{"formula": "MgLa2Sn9", "sg": "P4/mmm", "case": "As substituting for Sn (site 3 of 4), 1 in 18", "xc": "rev-vdW-DF2", "density of states within about 0.4 eV of the Fermi energy [states/eV per atom]": 0.548}
{"formula": "LaPtRhGe2 (100)", "sg": "#129", "case": "d_slab = 6.4 Å", "xc": "BEEF-vdW", "WF [eV]": 4.1}
{"formula": "ordered GeS0.5Te0.5", "sg": "#9", "case": "neutral interstitial oxygen (O_i), vs. pure elements, 32 atoms/cell", "xc": "MS1", "remark": "doubtful: it includes the strain energy of another functional's geometry", "formation energy E_f [eV]": -0.8}
{"formula": "Ti3MoRh2", "sg": "P4/mmm", "case": "(110) surface, 4.4 Å film", "xc": "DFT-r2SCAN", "average nearest-neighbour interatomic distance [Å]": 2.528, "extent of the slab's atomic coordinates along the surface normal [Å]": 2.179, "smallest interatomic separation [Å]": 2.500}
{"formula": "RhNiCu2Al4", "sg": "#38", "case": "neutral aluminum vacancy (V_Al) (site 2 of 2), vs. pure elements, 32 atoms/cell", "xc": "DFT-HSE06", "remark": "doubtful: it includes the strain energy of another functional's geometry", "formation energy E_f [eV]": 2.0}
{"formula": "Ta3Nb2CrC6", "sg": "#156", "case": "manganese at the chromium position (Mn_Cr), on 1 of 4 sublattice sites", "xc": "HSEsol", "density of states within about 0.4 eV of the Fermi energy [states/eV per atom]": 0.251, "spin polarization around the Fermi energy [%]": -5.69, "total spin magnetic moment of the cell [μ_B]": 10.23, "largest on-site spin moment [μ_B]": 3.218}
{"formula": "GaAl7N8", "sg": "Fmm2", "case": "neutral N vacancy (site 2 of 5), 64-atom cell, from the pure elements", "xc": "GAM", "remark": "doubtful: it includes the strain energy of another functional's geometry", "formation energy E_f [eV]": 3.6}
{"formula": "BiInO3", "sg": "R3c", "case": "(11-20) surface, 11.7 Å film", "xc": "DFT-PBEsol", "surface energy γ [J m⁻²]": 1.0}